Computed values

Compound; Symmetry; System; Theory; Remark; Result; lab value
CsCl-type CoSi; -; -; SCAN; -; "average DOS within approximately ±0.2 eV of the Fermi level 0.321 states/eV per atom; spin polarisation in the vicinity of the Fermi level -43.11 %; maximum local spin moment 0.933 μB"; -
ordered HfS0.5Se1.5; #156; -; PBE+D3(BJ); -; "calculated density 7.337 g/cc; mean NN distance 2.627 Å; cell parameter a 3.690 Å; length of lattice vector c 12.02 Å; average distance from the Hf site to its 6 nearest neighbors 2.638 Å"; -
ordered GaTe0.5Se0.5; #186; -3% equibiaxial strain in (0001); PBE+D3(BJ); -; wavenumber of the lowest-lying optical phonon at the Brillouin zone centre (negative if imaginary) 15.93 cm⁻¹; -
FeGe2O8Rb6; #2; -; DFT-r2SCAN; -; net spin moment 0.23 μB per atom; -
Ni2Rh; #164; -; DFT-r2SCAN; doubtful: it includes the strain energy of another functional's geometry; ΔHf 0.05 eV per atom; -
Cu2PtTi; #216; -; SevenNet-0 (machine-learned potential); -; average volume per atom 13.9 A^3/atom; -
ordered In0.5Al0.5As0.5Sb0.5; #160; -; SevenNet-0 (machine-learned potential); -; wavenumber of the lowest-lying optical phonon at the Brillouin zone centre (negative if imaginary) 57.09 cm⁻¹; -
NbS3TeW; #25; +2.4% [001] uniaxial strain; vdW-DF-cx; -; calculated VBM–CBM gap 0.00 eV; -
Mn4O8Zn; #12; +2.4% equibiaxial strain in (001); DFT-PBE; doubtful; E(ε) − E(0) 10.78 meV atom⁻¹; -
AlIn2P2Sb; #44; (001) biaxial strain, ε∥ = -3%, ε⊥ = 0; DFT-PBEsol; -; calculated VBM–CBM gap 0.49 eV; -
ordered PbZr0.5Ti0.5O3; #38; +1% [100] uniaxial strain; DFT-PBE; -; calculated smallest direct gap 2.206 eV; -
kalsilite (KAlSiO4); P63; -; DFT-PBEsol; -; harmonic mean of the directional hole effective masses 1.959 m_e; -
CdHgZn2S4; P3m1; -; Stillinger-Weber (force field); -; wavenumber of the lowest-lying optical phonon at the Brillouin zone centre (negative if imaginary) 45.48 cm⁻¹; -
CrN2W; #187; -; DFT-PBE; -; "average DOS within approximately ±0.2 eV of the Fermi level 0.786 states/eV per atom; avg. Fermi velocity vF 3.176 10⁵ m/s; spin polarisation in the vicinity of the Fermi level 25.04 %; maximum local spin moment 0.664 μB"; -
Cu4Nb5Si4; #87; -0.5% equibiaxial strain in (001); MACE-MPA-0 (machine-learned potential); -; "E(ε) − E(0) 0.674 meV atom⁻¹; ⟨σ∥⟩ (tension positive) -1.507 GPa"; -
O4Te3; #47; at 2 GPa; MACE-MPA-0+D3(BJ) (machine-learned potential); -; average volume per atom 20.9 A^3/atom; -
CoIrRu2Si8; #160; at 6 GPa; DFT-PBEsol; -; "cell parameter a 3.747 Å; length of lattice vector c 41.07 Å; calculated density 6.764 g/cc; mean NN distance 2.351 Å; shortest Co–X distance (X in the first shell) 2.223 Å; maximum first-shell bond length around cobalt 2.313 Å"; -
ordered Ba0.5Sr0.5ZrO3; #25; -0.75% equibiaxial strain in (001); DFT-PBE; -; CBM effective mass 0.62 m_e; -
ordered Zr0.5Ti0.5S2; #115; at 8 GPa; DFT (LDA); -; "cell parameter a 4.160 Å; length of lattice vector c 5.984 Å; calculated density 4.286 g/cc; mean NN distance 2.426 Å; shortest Ti–X distance (X in the first shell) 2.387 Å; maximum first-shell bond length around titanium 2.387 Å"; -
ZrSn2PtSe8; C2/m; -; DFT-PBEsol; -; average volume per atom 25.2 A^3/atom; -
InSbSe2Te; -; isolated sheet; DFT-PBE; -; wavenumber of the lowest-lying optical phonon at the Brillouin zone centre (negative if imaginary) 16.96 cm⁻¹; -
cubic Laves phase Al2Y; -; -; DFT (LDA); -; average volume per atom 19.1 A^3/atom; -
MoSeTe; -; isolated sheet; HSEsol; doubtful; CBM depth below vacuum 3.29 eV; -
hexagonal BN; -; uniaxial [1-100] strain of +1.6%, laterally clamped; non-SCC DFTB+LJ (tight binding); -; calculated VBM–CBM gap 3.38 eV; unstrained BN (hexagonal, P63/mmc): band gap 6.4 eV (approximate)
C5NNb6; #12; -; PET-OMat-S (machine-learned potential); -; "Hill shear modulus 157.0 GPa; modulus of elasticity (Hill average) 396.3 GPa"; -
OPb; -; isolated sheet; DFT-PBEsol; -; E_vac − E_VBM 4.70 eV; -
AgCl2Cu; #160; -; PET-OMAD-S (machine-learned potential); -; bulk modulus 46 GPa; -
IrRu6; #164; -; DFT-r2SCAN; -; average volume per atom 13.7 A^3/atom; -
O3RuSr; #221; constrained to the SrNbO3 lattice; DFT (LDA); -; net spin moment 0.29 μB per atom; unstrained O3RuSr (GdFeO3-type orthorhombic perovskite, Pnma): saturation moment per atom 0.32 μB (approximate)
AgCuTi2; #99; +0.75% equibiaxial strain in (001); EAM (force field); doubtful: it relaxed to a cell whose proportions differ from the given one's by over 8%; "E(ε) − E(0) 0.157 meV atom⁻¹; ⟨σ∥⟩ (tension positive) 0.210 GPa"; -
Mg2SnSe3; Immm; on the lattice of Mg2SnS3; DFT-PBEsol; doubtful; "average ε∞ 16.50; static refractive index n(0) averaged over directions 4.062"; -
ordered Mn3Al0.5Ga0.5C; #225; AFM stacking of FM (111) layers; DFT-PBE; -; "average DOS within approximately ±0.2 eV of the Fermi level 0.776 states/eV per atom; maximum local spin moment 1.612 μB; energy relative to the FM-initialized state 2.72 meV per Mn atom"; -